Simulation summary

Within RPBE on rescaled r²SCAN geometries, a free-standing (11-20) slab, 0.65 nm thick, of MoP (space group P-6m2) (4 atomic layers thick, top surface covered by an ordered oxygen overlayer at 5.6 atoms nm⁻²) (remark: not checked against measurements) is found to have an adsorption energy per O atom (against ½ O2, negative if bound, without zero-point energy) of -3.08 eV.